oxygen vacancy point defect in non-crystalline Ga2O3, sample #1 (180 atoms), Fermi level at the CBM, relative to ½O2; hybrid DFT (HSE06) (remark: a learned potential made the glass; not checked against measurements; the highest saddle's energy is only estimated); E_f + E_m (lowest formation energy, long-range migration barrier), q = +2 5.66 eV
an O vacancy in amorphous In-Zn oxide (In:Zn = 1:2), 156-atom sample no. 7, Fermi level at the conduction band minimum, against ½O2; DD-PBE0 (remark: a learned potential made the glass; not checked against measurements; the highest saddle's energy is only estimated); E_f + E_m (lowest formation energy, long-range migration barrier), q = +2 3.21 eV
an O vacancy in amorphous In-Ga oxide (In:Ga = 3:1), 180-atom sample no. 5, Fermi level at the conduction band minimum, against ½O2; HSE06 (relaxed in HSE06) (remark: a learned potential made the glass; not checked against measurements; corrected for the glass's own relaxation); E_f + E_m (lowest formation energy, long-range migration barrier), q = +2 2.57 eV
oxygen vacancy (V_O) in amorphous indium gallium oxide with In:Ga = 1:5, sample #4 (180 atoms), Fermi level at the CBM, relative to ½O2; hybrid DFT (HSE06) (remark: a learned potential made the glass; not checked against measurements; corrected for the glass's own relaxation); E_f + E_m (lowest formation energy, long-range migration barrier), q = +2 4.24 eV